Simulation summary

- Bi₃GaO₆ (bismuth gallium oxide) in P2₁/c, No. 14, (001) facet, 12.2 Å thick film: HSE06 calculated minimum direct band gap 3.249 eV
- Rb₂NaIrBr₆ (rubidium sodium iridium bromide) in P3̄m1, No. 164: HSE06 calculated minimum direct band gap 3.300 eV